PBE gives K2TeO3 (space group P63) a density of 3.31 g/cm³, an energy above competing phases of 23 meV/atom and a cohesive energy of 3.73 eV/atom.

r2SCAN gives monoclinic Sr₂CuGe₂O₇ (space group C2/c, no. 15) a density of 4.86 g/cm³, an energy above competing phases of 56 meV/atom and a cohesive energy of 5.10 eV/atom.

PBEsol predicts that tetragonal TlAuS₂ (space group P4/mbm, no. 127) has a density of 8.10 g/cm³ and a states at Fermi level of 0.07 per eV per atom.

r2SCAN gives Zr2OsPt (space group Cmcm) (no spin) a density of 12.79 g/cm³, a cohesive energy of 7.14 eV/atom and a states at Fermi level of 0.39 per eV per atom.

r2SCAN predicts that Cs2RbAu3 (space group P-3m1) has a density of 5.67 g/cm³, an energy above competing phases of 66 meV/atom and a cohesive energy of 2.35 eV/atom.

r2SCAN+rVV10 predicts that orthorhombic K₂NaGaP₂ (space group Ibam, no. 72) has a density of 2.59 g/cm³, an energy above competing phases of -60 meV/atom and a cohesive energy of 2.79 eV/atom. Measurements on K2NaGaP2 (Ibam) find a density of 2.521 g/cm³ (orthorhombic, X-ray density).

r2SCAN+rVV10 gives trigonal Bi₂TeSe₂ (space group P3m1, no. 156) a density of 7.40 g/cm³, an energy above competing phases of 19 meV/atom and a cohesive energy of 2.97 eV/atom. As measured, Bi2TeSe2 (skippenite, R-3m) has a density of 7.94 g/cm³ (calculated from X-ray cell).

r2SCAN gives hexagonal VCrGeC (space group P6₃mc, no. 186) a density of 6.56 g/cm³, an energy above competing phases of 29 meV/atom, a cohesive energy of 5.20 eV/atom and a states at Fermi level of 0.53 per eV per atom.

PBE gives orthorhombic Cu₃SnSe₂S₂ (space group Pmn2₁, no. 31) a density of 5.17 g/cm³, an energy above competing phases of -4 meV/atom, a cohesive energy of 3.44 eV/atom and a states at Fermi level of 0.46 per eV per atom.

r2SCAN gives orthorhombic Lu₃Ir₂Ge₃ (space group Cmcm, no. 63) a density of 12.29 g/cm³, an energy above competing phases of 2 meV/atom, a cohesive energy of 5.84 eV/atom and a states at Fermi level of 0.35 per eV per atom.

r2SCAN predicts that tetragonal NaPH₂ (sodium phosphanide) (space group P4₂/mnm, no. 136) has a density of 1.27 g/cm³ and a cohesive energy of 2.51 eV/atom.

r2SCAN predicts that RbLuCdF6 (space group P-3) has a density of 6.09 g/cm³, an energy above competing phases of 128 meV/atom and a cohesive energy of 4.62 eV/atom.

r2SCAN+D4 gives monoclinic SbAs₃O₂S₃ (space group P2₁/m, no. 11) a density of 3.79 g/cm³.

r2SCAN gives Hf3Co2RhSn3 (space group P-62m) a density of 11.49 g/cm³, an energy above competing phases of 30 meV/atom, a cohesive energy of 5.35 eV/atom and a states at Fermi level of 0.21 per eV per atom.

r2SCAN gives trigonal LaSbSiO₆ (space group P312, no. 149) a density of 5.61 g/cm³, an energy above competing phases of 35 meV/atom and a cohesive energy of 5.82 eV/atom.

r2SCAN+rVV10 gives orthorhombic CaSiO₂(OH)₂ (space group Fdd2, no. 43) a density of 2.90 g/cm³, an energy above competing phases of 7 meV/atom and a cohesive energy of 5.36 eV/atom. Experiment gives CaSiO2(OH)2 (suolunite, Fdd2) a density of 2.69 g/cm³ (calculated from X-ray cell).